At the GW (G0W0@r2SCAN) level, Nb incorporated on the In sublattice (Nb(In)) (site 2 of 2) in monoclinic InVO4 in C2/m (1 out of 4) shows a calculated widest band gap in the vicinity of the Fermi level of 2.840 eV and a calculated energy gap between occupied and unoccupied states of 1.134 eV.

According to PBEsol, the (110) surface plane of cubic NbMnCoGa in F-43m (8.3 Å thick film) has a net spin moment of 0.46 μB per atom.

According to HSE06, C incorporated on the O sublattice (C(O)) (site 1 of 3) in B-V2O5 (10% C doping) (remark: doubtful) has a largest on-site spin moment of 0.882 μB.

According to PET-OMat-S (machine-learned potential), Bi incorporated on the Fe sublattice (Bi(Fe)) in tetrataenite (NiFe) (1 out of 16) has an energy of substitution of 1.78 eV.

According to HSE06, the (110) surface plane of tetragonal MnNi2Ga3 in P4/mmm (5.8 Å thick film) has a density of states within about 0.2 eV of the Fermi energy of 0.329 states/eV per atom and a largest on-site spin moment of 4.361 μB.

According to HSE06, the (100) surface plane of monoclinic ZrPd6Au2 in C2/m (4.2 Å thick film) has a density of states within about 0.2 eV of the Fermi energy of 0.670 states/eV per atom.

At the HSE06 level, tetragonal SrAg2Al2 in P4/nmm shows a density of states within about 0.4 eV of the Fermi energy of 0.451 states/eV per atom.

At the BEEF-vdW level, Bi incorporated on the Sb sublattice (Bi(Sb)) in hexagonal SrPdSb in P6_3/mmc (1 out of 8) shows a density of states within about 0.4 eV of the Fermi energy of 0.752 states/eV per atom.